{"compound": "aqueous [V(H3SiO4)(H2O)5]²⁺", "system": "octahedral, triplet, ligand bound by 1 O, protonated at O ×3; ligand, in any protonation state: silicate", "method": "B3LYP-D4/C-PCM with no outer waters", "bond length from V to the ligand's O [Å]": 1.861, "shortest bond length from V to water [Å]": 2.040, "longest bond length from V to water [Å]": 2.081}
{"compound": "Ca-substituted GaAs (F-43m, 3.12% Ca occupancy on the Ga site, 6.9×10²⁰ cm⁻³)", "system": "neutral dopants in a periodic supercell, undoped r2SCAN lattice parameters, without SOC", "method": "r2SCAN", "remark": "not checked against measurements; the mass is rough, as the band is strongly mixed", "band velocity relative to the undoped band's (corrected for the array's band folding, at the Fermi surface)": 0.73}
{"compound": "surface reaction CH3CH(CH3)NCHCHNC(CH3)CH3_ads → CH3C(CH3)NCHCH_ads + CH3CH(CH3)N_ads on Ni2Al3(10-11), Al termination", "method": "rev-vdW-DF2", "remark": "not checked against measurements", "reaction energy (each species adsorbed separately) [eV]": -0.45}
{"compound": "Mo3Si", "space_group": "No. 223", "system": "point defect Na_Mo, chemical-potential range limited by precipitation of the pure elements or by vacancies forming spontaneously, without other compounds as competing phases", "method": "RPBE on r2SCAN geometries", "remark": "not checked against measurements", "solution energy (Mo-rich, Na from bulk Na) [eV]": 3.45, "solution energy (Si-rich, Na from bulk Na) [eV]": 3.04}